1. SiF(OH)2⁻ formation through loss of neutral OH in DEA to gaseous SiF(OH)3: B2GP-PLYP-D3(BJ)//ωB97X-D3(BJ) (remark: not checked against measurements) E_th (thermochemical, 0 K) 4.27 eV
2. the gas-phase dissociative ionization e⁻ + Al(SiH3)2 → Al(SiH3) + SiH3⁺ + 2 e⁻: CCSD(T)//ωB97X-D3(BJ) (remark: not checked against measurements) E_th (thermochemical, 0 K) 9.72 eV